Task: estimate the r²SCAN result for a Ti_Zr-Mg_Zr pair in monoclinic ZrO2 (P2_1/c, #14) (in the q = 0 charge state).
Answer: atoms-in-molecules (AIM) charge of one oxygen atom 3.0 Å from the defect's center -0.78 e, atoms-in-molecules (AIM) charge of one oxygen atom 3.2 Å from the defect's center -1.31 e, atoms-in-molecules (AIM) charge of one oxygen atom 3.3 Å from the defect's center -1.34 e, atoms-in-molecules (AIM) charge of one oxygen atom 3.6 Å from the defect's center -1.33 e, atoms-in-molecules (AIM) charge of one zirconium atom 3.8 Å from the defect's center 2.66 e and atoms-in-molecules (AIM) charge of one oxygen atom 3.8 Å from the defect's center -1.36 e

Q: What does ωB97X-D3(BJ) give for the transition state of the gas-phase abstraction Rh(acac)(cod) + CH3 → Rh(CH3C(O)CHC(CH2)O)(cod) + CH4 (doublet path; acac: acetylacetonate, cod: 1,5-cyclooctadiene)?
A: The bond-breaking C···H distance is 1.29 Å, the C-H Mayer bond order (breaking bond) is 0.57, the forming C–H bond length is 1.40 Å and the Mayer bond order of the forming C-H bond is 0.49.

Q: What does LDA give for rutile TiO2 with 1 Sc for Ti and 1 V for Ti in 16 formula units (lowest arrangement found, stress-free, space group Cm, the ideal rutile cell's axes a ≤ b) (remark: not checked against measurements; the cell is polar, so this may be a frozen ferroelectric's response; undoped rutile TiO2 comes out much too soft; includes local shifts around the defects)?
A: The ionic polarization calculated from formal charges is 6.8 μC/cm².

Q: What does r²SCAN give for an As vacancy near the Al2O3/GaAs(001) interface with As termination (3.6 Å into the GaAs from interface 1, the upper As-terminated (001) face of GaAs against Al2O3, at a site bonded to 4 Ga) (remark: one site in one model; the defect moves or rebonds away from this site; not converged with the cell's size; the same calculation in HSE06 missed its lab check)?
A: The E(-1/-3) − EV, with EV of GaAs is 0.83 eV.

Task: estimate the r2SCAN+rVV10 on r2SCAN geometries result for one Pb interstitial in carbon-doped oxide (SiCOH) with one in four bridges being CH2 (net charge 0, mean of per-cell minimum-energy sites) (remark: not checked against measurements; the glass is a bond-switching model).
Answer: incorporation energy with respect to bulk Pb 1.88 eV and insertion energy relative to an isolated Pb atom -1.22 eV

Q: What does HSE06 give for interstitial O near the a-Al2O3/a-SiO2 interface (2.6 Å deep in a-Al2O3 from interface 1, coordination 1 Al + 1 Si (q = +1), 1 Al + 1 Si (q = -2)) (remark: one site in one model; the defect moves or rebonds away from this site)?
A: The net spin polarization N↑ − N↓ in charge state 0 is 0.00 Bohr magnetons, the nearest-neighbour distance of the O atom (O–Si), q = 0 is 1.599 Å and the IAO partial charge on O (charge state 0) is -0.92 e.

Task: estimate the PBEsol on HSE06 geometries result for Na on Al's site in wurtzite AlN (P63mc) (charge 0, spin 1, about Cs symmetry, nucleus: Al with 4 N at 1.87 to 1.88 Å, 1.88 Å from the atom with the most spin, mean of 2 alike) (remark: the isotropic part lacks core polarization).
Answer: a_iso(²⁷Al) -10.9 MHz and b(²⁷Al) = (A∥ − A_iso)/2 0.35 MHz

Task: estimate the LDA on PBEsol geometries result for randomly placed Re atoms on Cu sites in Cu (Fm-3m) (2.9 per 100 lattice sites).
Answer: Fermi-level DOS per atom 0.35 states/(eV atom)

Task: estimate the PBEsol on r2SCAN geometries result for the S vacancy at the intrinsic stacking fault on (111) in cubic ZnS (F-43m, #216) (in the q = 0 charge state) (remark: not checked against measurements).
Answer: E_seg at the site nearest the fault plane, negative for binding -0.001 eV and segregation energy at the lowest-energy site near the fault (negative = bound) -0.009 eV

Task: estimate the r2SCAN+rVV10//rev-vdW-DF2 result for the reaction 5 W(s) + W(CH3)6(g) → 6 WC(s) + 9 H2(g) (remark: this method missed its lab check, putting depositions too far uphill).
Answer: ΔE_rxn (electronic) -2.99 eV, Gibbs free energy of reaction at 200 °C and 1 bar partial pressure of each gas -8.71 eV, Gibbs free energy of reaction at 300 °C and 1 bar partial pressure of each gas -9.55 eV and Gibbs free energy of reaction at 400 °C and 1 bar partial pressure of each gas -10.39 eV

Q: What does LAK on r2SCAN geometries give for an O atom (bonded to 2 Ga and 1 Zn; 3.14 Å from the defect) at an O vacancy (charge +2; the missing O was bonded to 2 In and 2 Ga; nearest metals Ga at 2.4 Å, In at 2.5 Å, Ga at 2.6 Å, In at 2.9 Å and In at 3.6 Å) in amorphous indium gallium zinc oxide with an atomic ratio of In:Ga:Zn = 2:3:1 (remark: such values missed their lab check; a learned potential made the glass)?
A: The C_Q (e²qQ/h) of ¹⁷O is 6.69 MHz.

Task: estimate the transition-state theory on RPBE//r2SCAN+rVV10 result for the reaction N-H* + SiHMe3 → N-SiMe3* + H2 (first ligand exchange) on β-Si3N4(0001) with 6.0 NH2 and 6.0 NH per nm² (1.50 nm² cell) (remark: r2SCAN+rVV10 missed its lab check on barriers).
Answer: log10(r/s⁻¹) per free site from the gas at 1 Torr and 100 °C -32.6, log10(r/s⁻¹) per free site from the gas at 1 Torr and 200 °C -25.7, log10(r/s⁻¹) per free site from the gas at 1 Torr and 300 °C -21.1 and log10(r/s⁻¹) per free site from the gas at 1 Torr and 400 °C -17.9

Q: What does r²SCAN give for the Ga_Hf defect in cubic HfC (Fm-3m, #225)?
A: The partial charge on gallium from Bader analysis is 1.37 e, the magnetic moment on the Ga atom is 0 Bohr magnetons, the relaxation volume ΔV_rel is -1.9 Å3 and the closest Ga-C contact is 2.34 Å.

Task: estimate the detailed balance with unit sticking on optB88-vdW//rev-vdW-DF2 result for CH3F(ads) on HfSi(210) (Si-term., b < c < a) (remark: the same calculation in rev-vdW-DF2 missed its lab check on binding energies).
Answer: lg(k_des/s⁻¹) at T = 200 °C 8.6, lg(k_des/s⁻¹) at T = 300 °C 9.7 and lg(k_des/s⁻¹) at T = 400 °C 10.4

Task: estimate the BEEF-vdW on rev-vdW-DF2 geometries result for an ordered monolayer of the carboxylic acid C7H6O2 (R-COOH → RCOO* + H*, R = phenyl, H* on a surface anion) on clean MgO(100) (surface density 4.55 molecules per nm², 2 in each cell) (remark: not checked against measurements).
Answer: monolayer formation energy per molecule from the uncoated substrate and the vapor (negative values favorable) -1.42 eV

Task: estimate the r²SCAN result for the Nb_Si defect in tetragonal HfSiO4 (I4_1/amd, #141).
Answer: Bader charge of the Nb atom in charge state +1 2.74 e, Bader charge of the Nb atom in charge state 0 2.36 e, Bader charge of the Nb atom in charge state -1 1.99 e, Bader charge of the Nb atom in charge state -4 1.53 e and Bader charge of the Nb atom in charge state -5 1.32 e

Task: estimate the GGA-PBEsol result for the band of the skeletal bend at C bonded to three C and Ru (the lower in wavenumber of 2 such; one mode per cell) at the reacting site after the step Ru(dmbd)(CO)3 → Ru(dmbd)(CO)2* + CO (dmbd = 2,3-dimethylbutadiene) on (0001)-oriented α-Al2O3 with a hydroxylated surface (15.3 bridging OH sites/nm²) (lateral cell size 1.4 nm²) (remark: not checked against measurements; the product may have lower forms).
Answer: IR band intensity per simulation cell (electric field along the surface normal) 1.6 km/mol

Q: What does r2SCAN+rVV10 give for polar orthorhombic (Pca21) Hf0.5Zr0.5O2 with N on 3.12% of the anion sites and compensating vacancies on 1.56% of the O sites (clamped to the polar phase's (111) plane at 0% biaxial strain, in its own lowest orientation, one quasi-random Hf16Zr16O61N2 cell) (remark: not checked against measurements)?
A: The min(apc, bpc, cpc) is 5.043 Å, the second-longest pseudocubic lattice parameter is 5.081 Å and the length of the longest pseudocubic cell edge is 5.255 Å.

Q: What does r2SCAN on HSE06 geometries give for the Ga_Ge defect in rutile GeO2 (P4_2/mnm, #136) (charge 0, spin 1/2, about Cs symmetry, nucleus: O with 3 Ge at 1.86 to 1.92 Å, 2.66 Å from the atom with the most spin, mean of 2 alike) (remark: in a test radical the isotropic part was over 25% off the all-electron value)?
A: The ¹⁷O hyperfine coupling (Axx + Ayy + Azz)/3 is -2.84 MHz and the anisotropic part b of the ¹⁷O hyperfine interaction (A∥ = a_iso + 2b) is -5.11 MHz.

Q: What does optB88-vdW//rev-vdW-DF2 give for the reaction AlH(CH3)2* → Al(CH3)2* + H* on Al-terminated γ-TiAl(110) precovered with 8.8 Cl per nm² (simulation cell of 1.37 nm² in the surface plane) (remark: the same calculation in rev-vdW-DF2 missed its lab check on clean surfaces' barriers; the surface itself rearranges; the layer rearranges into a lower form than its reference; an adsorbed state may be short-lived; the layer has a lower arrangement that the search missed; counts from the reactant's rearranged layer; the top may be too high, as its layer is in a higher form than the reactant's; the search may have missed a lower arrangement of the layer; may include a further rebuilding of the surface; the layer is metastable)?
A: The transition-state energy relative to the separately adsorbed products is 0.71 eV.

Task: estimate the DD-PBE0 on HSE06 geometries result for a F_N-Ca_Ga pair in wurtzite GaN (charge 0, spin 1/2, about C1 symmetry, nucleus: Ga with 4 N at 1.93 to 1.95 Å, 3.12 Å from the atom with the most spin) (remark: this charge is never the stable one).
Answer: CQ(⁶⁹Ga) 2.94 MHz and net unpaired spin inside the atomic Voronoi polyhedron 0.012 electrons

Q: What does HSE06 give for a Zr atom (bonded to 6 O at 2.09 to 2.22 Å; 2.2 Å from the defect's centre; 2.6 Å into the amorphous ZrO2 from the interface) at an O vacancy (charge -1; spin moment 1 μB; 1.9 Å into the amorphous ZrO2 from the interface) in a stack of amorphous ZrO2 on amorphous Al2O3 (remark: one small model of the interface)?
A: The zirconium partial atomic charge (IAO scheme, ground state) is 1.44 e.

Task: estimate the r²SCAN result for cleavage through a sheet of Bi on Rh sites in the (111) plane of cubic Rh (Fm-3m, #225) (Γ_Bi = 4.0 nm⁻² (1 per 4 primitive 2D cells), cell charge q = 0, cleaved between atomic planes spaced by 2.19 Å) (remark: not checked against measurements).
Answer: relaxed cleavage energy (sum over both faces) 2.99 J/m2

Q: What does r2SCAN-D4//ωB97X-D3(BJ) give for the gas-phase dissociative ionization e⁻ + BMe2(CH2Ph) → BMe2 + CH2Ph⁺ + 2 e⁻ (remark: not checked against measurements)?
A: The thermochemical threshold Eth(0 K) is 10.87 eV.